Computed values

Q: What does r2SCAN give for Ta6Co6Si in R-3m (remark: the magnetic order is undecided)?
A: The max. atomic moment is 1.63 Bohr magnetons, the saturation magnetization is 0.00 T, the absolute value of the spin polarization at E$_{F}$ is 0.00 % and the energetic preference for ferromagnetism over the lowest-lying alternative ordering is -1 meV per magnetic atom.

Task: estimate the rev-vdW-DF2 result for trigonal MnTi$_{2}$Se$_{6}$ in P$\bar{3}$1m (remark: the magnetic order is undecided).
Answer: max. atomic moment 2.71 Bohr magnetons, saturation magnetization 0.17 T, absolute value of the spin polarization at E$_{F}$ 51 % and energetic preference for ferromagnetism over the lowest-lying alternative ordering -1 meV per magnetic atom